Crystal & Space group & Functional & Remark & Result & measured \\
\hline
chalcopyrite copper iron disulfide & - & B3LYP & - & ω$_{max}$(Γ) with LO-TO splitting 378 cm^-1 & - \\
Cr2O3 & R-3c & r2SCAN & with HSE06's ε∞ & ω$_{max}$(Γ) with LO-TO splitting 747 cm^-1 & - \\
monoclinic lithium trivanadate & #11 & PBEsol & - & ω$_{max}$(Γ) with LO-TO splitting 1042 cm^-1 & - \\
cubic dimagnesium silicide & - & r2SCAN+rVV10 & - & ω$_{max}$(Γ) with LO-TO splitting 356 cm^-1; long-wavelength LO phonon frequency ω$_{LO}$ 356 cm^-1 & zone-centre LO phonon = 350 cm⁻¹ (300 K, free-carrier Drude term subtracted, dispersive Fourier reflection spectroscopy) \\
PbFCl-type bismuth(III) oxybromide & - & PBE+D3 & - & ω$_{max}$(Γ) with LO-TO splitting 502 cm^-1 & - \\
1T-vanadium(IV) selenide & - & SCAN & the same as without the splitting, since it is a metal in SCAN & ω$_{max}$(Γ) with LO-TO splitting 314 cm^-1 & - \\
trigonal calcium dihydroxide & #164 & revPBE & - & ω$_{max}$(Γ) with LO-TO splitting 3747 cm^-1 & - \\
rocksalt europium monoselenide & #225 & BEEF-vdW & the same as without the splitting, since it is a metal in BEEF-vdW & ω$_{max}$(Γ) with LO-TO splitting 120 cm^-1 & zone-centre LO phonon = 189 cm⁻¹ (cubic, 2 K, IR measurement) \\